Calculated properties

DFT-r2SCAN gives Sc₃RuAl₂ (space group P4/mmm) a lattice constant a of 3.314 Å and a lattice constant c of 9.981 Å.